At the GGA-PBEsol level, the (100) surface of YRh2Ge2 (I4/mmm) (6.1 Å film) shows a calculated band gap of 0.0 eV. According to SevenNet-0+D3(BJ) (machine-learned potential), a neutral P vacancy (V_P) (next to 1 Al, 1 Ga and 2 In) in orthorhombic GaAlIn2P3As (Amm2, No. 38) (32-atom supercell, elemental reference states) has a defect formation enthalpy ΔHf of 2.3 eV.